Simulation summary

Q: What does SevenNet-l3i5 (machine-learned potential) give for ordered In0.5Ga0.5As (space group P3m1, No. 156)?
A: The E_f is -0.26 eV atom⁻¹.

Q: What does r²SCAN give for neutral V_Ti (site 1 of 2) in NbTi3O8 (space group Cmmm, No. 65) (24 atoms per supercell, pure elements as reference)?
A: The formation energy is 10.58 eV.

Q: What does PBE+D3 give for the (010) facet of ordered Cd0.75Hg0.25S0.5Se0.5 (space group Cm, No. 8) (10.8 Å slab) (remark: doubtful: it includes the strain energy of another functional's geometry)?
A: The E_surf is 0.40 J/m^2.

Q: What does GGA-PBEsol give for neutral H_i in Se (space group P3121, No. 152) (27-atom simulation cell, -1% equibiaxial strain parallel to (0001))?
A: The max. displacement of host atoms is 0.318 angstrom.